* gaseous tetrafluorooxotungsten (WOF4), O atom (bonded to W), isolated molecule: r²SCAN on r²SCAN+rVV10 geometries O Bader charge (ground state) -0.77 e, final-state Bader charge of O, including the core-hole charge -0.44 e
* alpha-quartz SiO₂, defect pair of an O vacancy defect and an O vacancy defect (v(O)–v(O)), charge +2: DFT-r2SCAN (remark: the vacancy's electrons may be shared out unevenly) Bader effective charge of an individual O atom at a distance of 2.4 Å from the defect center -1.60 e, Bader effective charge of an individual Si atom at a distance of 2.5 Å from the defect center 3.21 e, Bader effective charge of an individual O atom at a distance of 2.6 Å from the defect center -1.61 e, Bader effective charge of an individual O atom at a distance of 2.7 Å from the defect center -1.60 e, Bader effective charge of an individual O atom at a distance of 2.8 Å from the defect center -1.58 e, Bader effective charge of an individual Si atom at a distance of 2.9 Å from the defect center 1.81 e
* monoclinic HfO₂, defect pair of Zr on the Hf site and the O self-interstitial (Zr(Hf)–Oᵢ), charge +2: DFT-r2SCAN Bader effective charge of an individual O atom at a distance of 3.3 Å from the defect center -1.27 e, Bader effective charge of an individual O atom at a distance of 3.6 Å from the defect center -1.34 e, Bader effective charge of an individual O atom at a distance of 3.8 Å from the defect center -1.35 e, Bader effective charge of an individual O atom at a distance of 4.0 Å from the defect center -1.33 e, Bader effective charge of an individual Hf atom at a distance of 4.6 Å from the defect center 2.65 e, Bader effective charge of an individual O atom at a distance of 4.6 Å from the defect center -1.33 e
* bare NiSi(010), in the setting Pnma, whose b is the shortest axis, O atom (in C4H10AlO; bonded to C and Al, and to Si of the surface) of reacted AlMe2(OiPr) (split into C4H10AlO (on Ni and Si) and CH3 (on Si)), coverage 0.44 per nm²: r²SCAN on r²SCAN+rVV10 geometries (remark: the thin slab distorts; the surface is metastable, as it has a lower form; other products may be lower) O Bader charge (ground state) -1.47 e, final-state Bader charge of O, including the core-hole charge -0.90 e, screening electrons gained by the adsorbate with the core hole (Bader count, which overstates charge transfer) 0.45
* metal-insulator-metal structure with Ru(0001) electrodes and an amorphous Al₂O₃ dielectric, O atom (bonded to 3 Al at 1.78 to 1.91 Å; 5.0 Å into the amorphous Al2O3 from the electrode's outer plane) in a stack: DFT-r2SCAN (remark: one small model of the interface; the stack has a lower, rebuilt form) O Bader charge (ground state) -1.72 e, increase in electron population on the core-hole atom from states within about 1 eV of the Fermi energy 0.00
* anatase TiO₂, defect pair of Mg on the Ti site and an O vacancy defect (Mg(Ti)–v(O)), charge 0: DFT-r2SCAN mean Bader charge per atom for 2 O atoms lying 1.9 Å from the defect center -1.21 e, mean Bader charge per atom for 2 O atoms lying 2.4 Å from the defect center -1.19 e, mean Bader charge per atom for 2 Ti atoms lying 2.6 Å from the defect center 2.24 e, Bader effective charge of an individual O atom at a distance of 3.1 Å from the defect center -1.20 e, mean Bader charge per atom for 4 O atoms lying 3.2 Å from the defect center -1.19 e, mean Bader charge per atom for 2 Ti atoms lying 3.8 Å from the defect center 2.32 e
* amorphous Al₂O₃ with a surface OH density of 7.2 nm⁻², surface O atom (bonded to O and 2 Al; 2.3 Å below the adsorbate-free surface's top heavy atom) beside reacted F2 (split into 2 × F (on Al)), coverage 0.90 per nm²: r²SCAN on r²SCAN+rVV10 geometries (remark: one small patch, and a learned potential made the glass; the surface is metastable, as it has a lower form; other products may be lower; less sure, as electrons probably drifted into a level that the hole pulls down) final-state Bader charge of O, including the core-hole charge -0.51 e
* hydroxylated wurtzite ZnO(0001) with a bridging OH density of 5.6 × 10¹⁴ cm⁻², surface O atom (bonded to 2 H and Zn; donating an H bond to Br, donating an H bond to O; 0.6 Å above the adsorbate-free surface's top heavy atom) beside reacted HBr (split into Br (on Zn) and H (on O)), coverage 0.92 per nm²: r²SCAN on r²SCAN+rVV10 geometries (remark: the slab has an unscreened polarization field; other products may be lower) O Bader charge (ground state) -1.33 e, final-state Bader charge of O, including the core-hole charge -0.85 e
* clean hexagonal La₂O₃(0001), surface O atom (bonded to 3 La, and to Hf of the adsorbate; 0.5 Å above the adsorbate-free surface's top heavy atom) beside the adsorbed product of the step Hf(NMe2)4 → Hf(NMe2)3* + NMe2*, coverage 0.83 per nm²: r²SCAN on r²SCAN+rVV10 geometries (remark: the product may have lower forms; a little less sure, as it converged slowly) final-state Bader charge of O, including the core-hole charge -0.85 e
* H-terminated Si₀.₅Ge₀.₅(100)-(2×1) (one H per dimer atom), O atom (in C3H7O2; bonded to H and C) of reacted EtCOOH (turned into C3H7O2 (with H from the slab, on Si)), coverage 0.82 per nm²: r²SCAN on r²SCAN+rVV10 geometries (remark: one random arrangement of the alloy; other products may be lower) O Bader charge (ground state) -1.18 e, final-state Bader charge of O, including the core-hole charge -0.77 e, screening electrons gained by the adsorbate with the core hole (Bader count, which overstates charge transfer) 0.13
* Ru(0001), with a quarter layer of O in hcp hollows (2×2), surface O atom (bonded to 3 Ru, and to Mo of the adsorbate; level with the adsorbate-free surface's top heavy atom) beside intact adsorbed MoCl5, coverage 0.99 per nm²: r²SCAN on r²SCAN+rVV10 geometries (remark: at best metastable, as a reacted form is lower) O Bader charge (ground state) -0.97 e, final-state Bader charge of O, including the core-hole charge -0.70 e
* Ga1 In1 O4 Zn1 [#10], defect pair of N on the O site and Si on the Ga site (N(O)–Si(Ga)), Ga and Zn ordered in rows, charge 0, on the O site with 2 Ga at 1.90 Å and 2 Zn at 1.99 to 2.34 Å: DFT-r2SCAN Bader effective charge of an individual O atom at a distance of 4.6 Å from the defect center -1.27 e